Computed values

At the DFT (r2SCAN) level, the I2 stacking fault on (0001) in a random wurtzite Ga0.25In0.75N alloy (no segregation) shows an expansion normal to the fault of 0.031 Å.

According to DFT (r2SCAN), the inversion boundary (IDB* model) with (10-10) boundary plane in hexagonal ZnO (P6_3mc) (ε⊥ = −3% (tension positive), energies as enthalpies at the resulting constant normal stress) has an expansion normal to the fault of 0.063 Å.